Simulation summary

Zr₄N₄At₃I [Fmm2] | r2SCAN+D3(BJ) | formation energy -1.72 eV atom⁻¹
Ti₂Ag₃AuGa₂ [P4mm] | TM (remark: doubtful: it includes the strain energy of another functional's geometry) | formation energy -0.07 eV atom⁻¹
ordered Rb₂.₅K₁.₅ThSe₄ [P1] | SevenNet-0 (machine-learned potential) | formation energy -1.43 eV atom⁻¹
Ni3Pt5Pd6Al2 [C2] | HSE06 (remark: doubtful: it includes the strain energy of another functional's geometry) | formation energy -0.49 eV atom⁻¹
ordered Ca₂Sn₀.₅Ge₀.₅Te₃ [C2/m] | vdW-DF2 | formation energy -1.22 eV atom⁻¹
BaIn₆Al₂ [P4/mmm] | r²SCAN | formation energy -0.13 eV atom⁻¹
Y₂Sc₂Sb₃Te [Cmmm] | HSE06 (remark: doubtful: it includes the strain energy of another functional's geometry) | formation energy -1.30 eV atom⁻¹
ordered Mg₀.₅Zn₀.₅Sc [P4mm] | PET-OMAD-S (machine-learned potential) | formation energy -0.13 eV atom⁻¹
ordered Sc₂Te₂.₂₅Se₀.₇₅ [Pm] | r²SCAN | formation energy -1.43 eV atom⁻¹
Ge₇C [P4̄3m] | PBEsol | formation energy 0.30 eV atom⁻¹
Sc2Ag2Al [Cmmm] | PET-OMAD-S (machine-learned potential) | formation energy -0.33 eV atom⁻¹
MnGaSn [I4/mmm] | LDA (remark: doubtful: it includes the strain energy of another functional's geometry) | formation energy -0.01 eV atom⁻¹